Computed values

Q: What does transition-state theory on HSE06-D3(BJ)//r²SCAN+rVV10 give for the reaction [CH2O3S]H* + RuO4 → [CH2O3S]ORuO2(OH)* at a full inhibitor layer of methanesulfonic acid (bound by MeSO3H + OH* → CH3SO3* + H2O; 3.4 per nm²) on amorphous SiO2 film surface with an areal OH density of 4.1/nm² (in-plane cell area 1.45 nm², pressure of the gas 10 Pa) (remark: not checked against measurements; an unconfirmed saddle; one patch of a glass that a learned potential made; the slab has a lower form; with estimated vibrations)?
A: The lg(r_net / s⁻¹) per site, competing pathways excluded, T = 150 °C is -10.2, the lg(r_net / s⁻¹) per site, competing pathways excluded, T = 250 °C is -8.2 and the lg(r_net / s⁻¹) per site, competing pathways excluded, T = 350 °C is -6.9.

Q: What does transition-state theory on r²SCAN+rVV10 give for the reaction [C4H11N]* + MoO2Cl2 → [C4H11N]·MoO2Cl2 at a full inhibitor layer of butylamine (bound by BuNH2 → C4H11N*; 1.7 per nm²) on amorphous Si3N4 with 4.3 NH2 and 4.3 NH per nm² (1.16 nm² cell, gas at 10 Pa) (remark: not checked against measurements; an unconfirmed saddle; its edge-sharing tetrahedra may be unusually reactive; one patch of a glass that a learned potential made; the slab has a lower form; with estimated vibrations)?
A: The lg(r_net / s⁻¹) per site, competing pathways excluded, T = 250 °C is 4.2, the lg(r_net / s⁻¹) per site, competing pathways excluded, T = 400 °C is 4.2 and the lg(r_net / s⁻¹) per site, competing pathways excluded, T = 550 °C is 4.1.

Q: What does transition-state theory on optB88-vdW//r²SCAN+rVV10 give for the reaction [C2H3N3]* + Ru(tmm)(CO)3 → [C2H3N3]Ru(tmm)(CO)2* + CO (Ru(tmm)(CO)3 = tricarbonyl(trimethylenemethane)ruthenium) at a full inhibitor layer of 1,2,4-triazole (bound by triazole → C2H3N3*; 3.8 per nm²) on clean Ru(0001) (in-plane cell area 1.57 nm², pressure of the gas 10 Pa) (remark: not checked against measurements; from a constrained structure, not a true saddle; the separated products may be too high; with estimated vibrations)?
A: The lg(r_net / s⁻¹) per site, competing pathways excluded, T = 150 °C is -12.0, the lg(r_net / s⁻¹) per site, competing pathways excluded, T = 250 °C is -10.0 and the lg(r_net / s⁻¹) per site, competing pathways excluded, T = 350 °C is -8.5.